DFT results

Crystal & Symmetry & Method & Remark & Result \\
\hline
ZrOs2 & P6_3/mmc, no. 194 & r2SCAN & - & colour CIELAB (L*) 83; colour CIELAB (a*) 0.00; colour CIELAB (b*) 3; colour CIELAB (C*) 3 \\
Sc2InAl2 & Cmmm, no. 65 & r2SCAN & - & formation energy -0.53 eV/atom \\
La2YSn7 & Cmmm, no. 65 & r2SCAN & - & field gradient Vzz (La) -3.39 ×10²¹ V/m²; field gradient's asymmetry (La) 0.26; quadrupole coupling size (La) 16.9 MHz; highest NQR line (La) 3.59 MHz; field gradient Vzz (Y) -2.06 ×10²¹ V/m²; field gradient's asymmetry (Y) 0.19 \\
Zr2Ru5B2P & P4/mbm, no. 127 & r2SCAN & - & states at the Fermi level 0.35 per eV per atom \\
SrAg2 & Imma, no. 74 & r2SCAN & - & width of hyperbolic range 0.00 eV; mean interband ε2 from 800 to 2500 nm 25 \\
Ba4LaRu3O12 & C2/m, no. 12 & r2SCAN & - & bulk over shear modulus 3.05; longitudinal sound speed 4.92 km/s; transverse sound speed 2.35 km/s; mean sound speed 2.64 km/s; Debye temperature 318 K; minimum lattice thermal conductivity 0.87 W/(m K) \\
ErWO4Br & P-1, no. 2 & r2SCAN shifted to the HSE06 gap & - & refractive index at 589 nm (at 15° from b) 1.94; refractive index at 589 nm (at 20° from a) 2.01; refractive index at 589 nm (perpendicular to the ab plane) 2.05 \\
Au4In2AlSn3 & P3m1, no. 156 & r2SCAN & - & mean Bader charge (Au) -1.14 e; mean Bader charge (In) 0.66 e; mean Bader charge (Al) 1.55 e; mean Bader charge (Sn) 0.57 e \\
Ti2VSi2 & P4/mbm & r2SCAN & - & volume 14.5 Å³/atom \\
Ca2Ni3PdAs4 & P-4m2, no. 115 & r2SCAN & - & absorption of a small sphere in water (400 to 700 nm) 27 μm²/μm³; absorption of a small sphere in water (700 to 1350 nm) 5.7 μm²/μm³ \\
Ti3Sn2V(PO4)6 & R3, no. 146 & r2SCAN+U & - & field gradient Vzz (V) 7.23 ×10²¹ V/m²; field gradient's asymmetry (V) 0.00; quadrupole coupling size (V) 9.09 MHz; highest NQR line (V) 1.95 MHz \\
SiP2Se6 & R3, no. 146 & r2SCAN+rVV10 & - & distance to the next valence band 0.03 eV \\
ordered Ta0.5Nb0.5Te2 & P1, no. 1 & r2SCAN+rVV10 & - & electrons per atom (filled shells, Te 5p) 4.2; band centre from the Fermi level (filled shells, Te 5p) -3.12 eV \\
CeAm2N3 & Immm, no. 71 & r2SCAN & - & nearest neighbours (Ce–N) 2.49 Å; nearest neighbours (Am–N) 2.52 Å \\
La8As4P3S & R-3m, no. 166 & r2SCAN+rVV10 & - & reflectance (450 nm) 30 %; reflectance (550 nm) 30 %; reflectance (633 nm) 33 %; reflectance (650 nm) 33 % \\
SrCr3Ti4O12 & Im-3, no. 204 & HSE06 & - & calculated least direct gap 1.76 eV \\
Tl4TeBr2 & I-42d, no. 122 & r2SCAN shifted to the HSE06 gap with spin–orbit coupling & - & refractive index at 589 nm (across c) 3.93; refractive index at 589 nm (along c) 3.63 \\
CuAgAl2 & Cmcm, no. 63 & r2SCAN & - & mean Bader basin volume (Cu) 17.9 Å³; mean Bader basin volume (Ag) 19.8 Å³; mean Bader basin volume (Al) 10.9 Å³ \\
TlInGa2Cl8 & P-3 & r2SCAN+rVV10 & - & hole mass (in the ab plane) 12 m_e; hole mass (along c) 1.2 m_e \\
Cs2(UO2)2(SeO4)3 & P-42_1m, no. 113 & r2SCAN & - & energy above hull 0.0 meV/atom; cohesive energy 4.72 eV/atom; density 5.01 g/cm³; formation energy with spin-orbit coupling -1.883 eV/atom \\
Ca3ZnO4 & Pmn2_1, no. 31 & r2SCAN with spin–orbit coupling & - & valence spin splitting 0.00 meV; conduction spin splitting 0.00 meV \\
Zr2InC MAX phase & - & r2SCAN & - & plasma frequency 3.83 eV; rms Fermi velocity 6.33 ×10⁵ m/s; resistivity times mean free path 21.7 ×10⁻¹⁶ Ω m²; lowest plasma frequency 1.81 eV; highest plasma frequency 4.51 eV; resistivity times mean free path along best axis 16.0 ×10⁻¹⁶ Ω m² \\
W4Cr3 & P6/mmm, no. 191 & r2SCAN & - & shear modulus 109 GPa; Young's modulus 293 GPa; Poisson ratio 0.34; density 15 g/cm³; hydrostatic bulk modulus 305 GPa; universal anisotropy index 0.35 \\
Ba3Ag2Au3 & Cmcm, no. 63 & r2SCAN & - & mean Bader charge (Ba) 1.29 e; mean Bader charge (Ag) -0.45 e; mean Bader charge (Au) -0.99 e \\
Cd2Sb3I & C2/c, no. 15 & r2SCAN+rVV10 & - & field gradient Vzz (Cd) -12.9 ×10²¹ V/m²; field gradient's asymmetry (Cd) 0.44; field gradient Vzz (I) -23.8 ×10²¹ V/m²; field gradient's asymmetry (I) 0.03; quadrupole coupling size (I) 395 MHz; highest NQR line (I) 119 MHz \\
Sr3Ge2B6O16 & P-1 & GW (G0W0@r2SCAN) & - & calculated least direct gap 8.15 eV; quasiparticle weight at valence top 0.81; quasiparticle weight at conduction bottom 0.86; calculated band gap with spin-orbit coupling 8.05 eV; calculated least direct gap with spin-orbit coupling 8.15 eV \\
Y3Mg3RhAu2 & P-62m, no. 189 & r2SCAN & - & interband ε2 (0.5 eV) 85; interband ε2 (0.75 eV) 65; interband ε2 (1 eV) 38; interband ε2 (1.25 eV) 19; interband ε2 (1.5 eV) 15; interband ε2 (2 eV) 16 \\
Hf2CrRh & P4/mmm, no. 123 & r2SCAN & - & formation energy -0.44 eV/atom \\
SrCaN & R3m, no. 160 & r2SCAN+rVV10 & - & states at the Fermi level per eV per atom of its element (Sr 4d) 0.27; states at the Fermi level per eV per atom of its element (Ca 3d) 0.16; states at the Fermi level per eV per atom of its element (N 2p) 0.10 \\
BaMnNiP2 & I-4m2, no. 119 & r2SCAN & metallic, and in good metals electrons carry most of the heat & bulk over shear modulus 1.73; longitudinal sound speed 4.75 km/s; transverse sound speed 2.71 km/s; mean sound speed 3.02 km/s; Debye temperature 334 K; minimum lattice thermal conductivity 0.78 W/(m K) \\
AgVF5 & C2/c & HSE06 & - & calculated least direct gap 2.36 eV \\
YRhPtSi2 & P4/nmm, no. 129 & r2SCAN & - & permittivity at 633 nm (ε1) -0.32; permittivity at 633 nm (ε2) 14 \\